Task: estimate the DFT (r2SCAN) result for tungsten carbide (WC) in P$\bar{6}$m2 (WC structure, uniaxial tensile stress along [2$\bar{1}$$\bar{1}$0] superimposed on a constant 8 GPa hydrostatic pressure, stress and strain measured from the pressurized state).
Answer: distance between the W-C neighbours that the load stretches most (at 0% tensile strain) 2.186 Å, distance between the W-C neighbours that the load stretches most (at 1% tensile strain) 2.191 Å, distance between the W-C neighbours that the load stretches most (at 2.5% tensile strain) 2.200 Å, distance between the W-C neighbours that the load stretches most (at 5% tensile strain) 2.216 Å, distance between the W-C neighbours that the load stretches most (at 7.5% tensile strain) 2.234 Å and distance between the W-C neighbours that the load stretches most (at 10% tensile strain) 2.252 Å